Calculated properties

Compound & Symmetry & measured & Functional & Remark & ΔEf [eV per atom] \\
\hline
β-potassium hexafluoroaluminate & - & K3AlF6 (I41/a): formation enthalpy = -3358.1 kJ/mol & revPBE & - & -3.05 \\
B2 LaMg & Pm-3m & formation enthalpy = -24.3 kJ/mol (298 K) & vdW-DF-cx & - & -0.08 \\
Sr2CuO2Br2 & I4/mmm, #139 & - & B3LYP & it relaxed far from the starting structure & -2.17 \\
wurtzite ZnO & P63mc & formation enthalpy = -350.5 kJ/mol, or -1.816 eV/atom (wurtzite, 298.15 K) & r²SCAN+D3 & - & -1.64 \\
Heusler Ni2VGa & - & - & DFT (PBEsol) & - & -0.32 \\
spinel zinc thiochromite & - & - & r²SCAN+D3 & D3 may have made this false & -1.11 \\
malayaite (CaSnSiO5) & - & - & rVV10 & - & -2.65 \\
Al2SiO4(OH)2 & Pnma & - & optB88-vdW & - & -2.60 \\